{"compound": "AgMgBeAlTe4", "space_group": "I-4, no. 82", "method": "HSE06", "complexity factor of the holes in HSE06": 0.9, "hole mass in HSE06, in the lightest direction [mₑ]": 0.48, "hole mass in HSE06, in the heaviest direction [mₑ]": 0.66, "least vertical distance from the holes' band to the next, near its edge, in HSE06 [eV]": 0.05, "assured complexity factor of the holes in HSE06": 0.9, "assured density-of-states mass of the holes in HSE06 [mₑ]": 0.54}
{"compound": "Ag2Al6AsP3S4", "space_group": "P2/m, no. 10", "method": "HSE06", "complexity factor of the holes in HSE06": 2.3, "hole mass in HSE06, in the lightest direction [mₑ]": 0.22, "hole mass in HSE06, in the heaviest direction [mₑ]": 17.14, "least vertical distance from the holes' band to the next, near its edge, in HSE06 [eV]": 0.01, "assured complexity factor of the holes in HSE06": 2.3, "assured density-of-states mass of the holes in HSE06 [mₑ]": 1.00}
{"compound": "CdBeTe2", "space_group": "Pmc21, no. 26", "method": "HSE06", "complexity factor of the holes in HSE06": 1.1, "hole mass in HSE06, in the lightest direction [mₑ]": 0.21, "hole mass in HSE06, in the heaviest direction [mₑ]": 0.82, "least vertical distance from the holes' band to the next, near its edge, in HSE06 [eV]": 0.21, "assured complexity factor of the holes in HSE06": 1.1, "assured density-of-states mass of the holes in HSE06 [mₑ]": 0.41}
{"compound": "YTa3N6", "space_group": "P21/m, no. 11", "method": "HSE06", "complexity factor of the holes in HSE06": 1.1, "hole mass in HSE06, in the lightest direction [mₑ]": 0.42, "hole mass in HSE06, in the heaviest direction [mₑ]": 1.47, "least vertical distance from the holes' band to the next, near its edge, in HSE06 [eV]": 0.30, "assured complexity factor of the holes in HSE06": 1.1, "assured density-of-states mass of the holes in HSE06 [mₑ]": 0.61}
{"compound": "ZnBe3Se4", "space_group": "I-42m, no. 121", "method": "HSE06", "complexity factor of the holes in HSE06": 0.9, "hole mass in HSE06, in the lightest direction [mₑ]": 0.60, "hole mass in HSE06, in the heaviest direction [mₑ]": 0.67, "least vertical distance from the holes' band to the next, near its edge, in HSE06 [eV]": 0.04, "assured complexity factor of the holes in HSE06": 0.9, "assured density-of-states mass of the holes in HSE06 [mₑ]": 0.59}
{"compound": "BaAl2Te4", "space_group": "I422", "method": "HSE06", "complexity factor of the holes in HSE06": 1.1, "hole mass in HSE06, in the lightest direction [mₑ]": 0.35, "hole mass in HSE06, in the heaviest direction [mₑ]": 1.12, "least vertical distance from the holes' band to the next, near its edge, in HSE06 [eV]": 0.04, "assured complexity factor of the holes in HSE06": 1.1, "assured density-of-states mass of the holes in HSE06 [mₑ]": 0.68}
{"compound": "Zn2Be4SeS5", "space_group": "P1, no. 1", "method": "HSE06", "complexity factor of the holes in HSE06": 1.1, "hole mass in HSE06, in the lightest direction [mₑ]": 0.43, "hole mass in HSE06, in the heaviest direction [mₑ]": 1.39, "least vertical distance from the holes' band to the next, near its edge, in HSE06 [eV]": 0.05, "assured complexity factor of the holes in HSE06": 1.1, "assured density-of-states mass of the holes in HSE06 [mₑ]": 0.77}
{"compound": "ZnBeS2", "space_group": "I-42d, no. 122", "method": "HSE06", "complexity factor of the holes in HSE06": 1.7, "hole mass in HSE06, in the lightest direction [mₑ]": 0.79, "hole mass in HSE06, in the heaviest direction [mₑ]": 0.85, "least vertical distance from the holes' band to the next, near its edge, in HSE06 [eV]": 0.01, "assured complexity factor of the holes in HSE06": 1.7, "assured density-of-states mass of the holes in HSE06 [mₑ]": 1.16}
{"compound": "Al3PSe3", "space_group": "Pmm2, no. 25", "method": "HSE06", "complexity factor of the holes in HSE06": 3.7, "hole mass in HSE06, in the lightest direction [mₑ]": 0.32, "hole mass in HSE06, in the heaviest direction [mₑ]": 39.07, "least vertical distance from the holes' band to the next, near its edge, in HSE06 [eV]": 0.95, "assured complexity factor of the holes in HSE06": 3.1, "assured density-of-states mass of the holes in HSE06 [mₑ]": 1.74}
{"compound": "SrAg2GeS4", "space_group": "I-42m", "method": "HSE06", "complexity factor of the holes in HSE06": 1.1, "hole mass in HSE06, in the lightest direction [mₑ]": 0.37, "hole mass in HSE06, in the heaviest direction [mₑ]": 0.99, "least vertical distance from the holes' band to the next, near its edge, in HSE06 [eV]": 1.67, "assured complexity factor of the holes in HSE06": 1.1, "assured density-of-states mass of the holes in HSE06 [mₑ]": 0.50}
{"compound": "CdBeSe2", "space_group": "Pna21, no. 33", "method": "HSE06", "complexity factor of the holes in HSE06": 0.9, "hole mass in HSE06, in the lightest direction [mₑ]": 0.46, "hole mass in HSE06, in the heaviest direction [mₑ]": 1.28, "least vertical distance from the holes' band to the next, near its edge, in HSE06 [eV]": 0.04, "assured complexity factor of the holes in HSE06": 0.9, "assured density-of-states mass of the holes in HSE06 [mₑ]": 0.67}
{"compound": "B3 aluminium phosphide", "method": "HSE06", "complexity factor of the holes in HSE06": 3.5, "hole mass in HSE06, in the lightest direction [mₑ]": 0.68, "hole mass in HSE06, in the heaviest direction [mₑ]": 0.68, "least vertical distance from the holes' band to the next, near its edge, in HSE06 [eV]": 0.00, "assured complexity factor of the holes in HSE06": 3.5, "assured density-of-states mass of the holes in HSE06 [mₑ]": 1.58}
{"compound": "AgGaSi3H2Br2Cl", "space_group": "P-1, no. 2", "method": "HSE06", "complexity factor of the holes in HSE06": 3.9, "hole mass in HSE06, in the lightest direction [mₑ]": 0.23, "least vertical distance from the holes' band to the next, near its edge, in HSE06 [eV]": 0.04, "assured complexity factor of the holes in HSE06": 3.9, "assured density-of-states mass of the holes in HSE06 [mₑ]": 1.16}